Formula & Space group & System & Functional & Remark & Result \\
\hline
bare Cu(111) surface & - & C atom (bonded to 3 H and C; 3.5 Å above the adsorbate-free surface's top heavy atom; one of 3 alike) of intact adsorbed Si(OEt)4, adsorbed at a surface density of 0.67 × 10¹⁴ per cm² & r2SCAN+rVV10 & - & C-H bond distance 1.09 angstrom; interatomic distance between bonded C atoms 1.51 angstrom \\
rutile TiO2 with 2 In for Ti and 1 O vacancy in 24 formula units & - & lowest arrangement found, stress-free, space group P1, the ideal rutile cell's axes a ≤ b & DFT-LDA & the same calculation in r2SCAN+rVV10 missed its lab check; the rutile cell can't hold a distortion that may lower it; the cell is polar, so this may be a frozen ferroelectric's response; undoped rutile TiO2 comes out much too soft & ω_soft (E ∥ a) 35 1/cm; frequency of the b-polarised soft phonon 35 1/cm; soft-mode frequency ωs in the c direction 70 1/cm; relative contribution of the soft mode to the lattice dielectric constant along a 0.52; soft-mode fraction of the ionic dielectric constant along b 0.56; relative contribution of the soft mode to the lattice dielectric constant along c 0.10 \\
zinc-blende GaAs & F-43m & Te on As's site next to a vacancy of Ga, charge 0, spin 1, about C3v symmetry, nucleus: As with 4 Ga at 2.45 to 2.47 Å, 4.11 Å from the atom with the most spin, mean of 3 alike & HSE06 hybrid DFT & the ground state is unsure; probably depends on the cell's size; the isotropic part lacks core polarization; in a test radical the isotropic part was over 25% off the all-electron value & ⁷⁵As hyperfine principal component A1 (ordered by increasing magnitude) -1.97 MHz; ⁷⁵As hyperfine principal component A2 (ordered by magnitude) -2.29 MHz; largest-magnitude principal value of the ⁷⁵As hyperfine tensor 16.5 MHz \\
C dangling bond (three Si back-bonds) near the nitrided SiO2/4H-SiC(0001) and (000-1) interfaces & - & 0.9 Å into the 4H-SiC from interface 2, the C face, (000-1), of 4H-SiC against nitrided SiO2, total charge 0, reaction: C-H + H′2 → C-H′ + HH′ & r2SCAN meta-GGA & one path at one site in one model; the same calculation in HSE06 missed its lab check & forward activation energy 2.48 eV; ETS − EFS 2.48 eV; energy of reaction (final minus initial state) 0.00 eV \\